DFT results

We ran DFT-r2SCAN on orthorhombic NbMnNi (Imma, orthorhombic) and found that its plasma frequency ωp is 2.29 eV, its root-mean-square Fermi velocity is 1.50 ×10⁵ m/s, its figure of merit ρ0λ is 15.8 ×10⁻¹⁶ Ω m², its plasma frequency along the direction where it is lowest is 2.10 eV, its largest principal plasma frequency is 2.48 eV and its ρ0λ along the best axis is 13.4 ×10⁻¹⁶ Ω m².
We ran DFT-r2SCAN on tetragonal Sc2IrPd (P4/mmm, tetragonal) and found that its plasma frequency ωp is 5.83 eV, its root-mean-square Fermi velocity is 7.38 ×10⁵ m/s, its figure of merit ρ0λ is 10.9 ×10⁻¹⁶ Ω m², its plasma frequency along the direction where it is lowest is 4.88 eV, its largest principal plasma frequency is 6.25 eV and its ρ0λ along the best axis is 9.44 ×10⁻¹⁶ Ω m².